DFT results

- Ca2MnTcO6 [C2/m]: r2SCAN enthalpy of formation -2.51 eV atom⁻¹
- MnCr2NbO8 [Imm2]: r2SCAN+U enthalpy of formation -2.33 eV atom⁻¹
- P2S2Br4 [P1]: r2SCAN+D4 enthalpy of formation -0.33 eV atom⁻¹
- ZnMnVO4 [Imma]: r2SCAN+U enthalpy of formation -2.12 eV atom⁻¹
- NaAcS2 [P63/mmc]: HSEsol enthalpy of formation -1.98 eV atom⁻¹
- ZnZrF6 (zinc hexafluorozirconate) [R-3]: r2SCAN+U enthalpy of formation -3.50 eV atom⁻¹
- MgHfO3 (magnesium hafnate) [R3c]: r2SCAN enthalpy of formation -3.44 eV atom⁻¹
- PdPtBr4 [R-3]: r2SCAN+rVV10 enthalpy of formation -0.28 eV atom⁻¹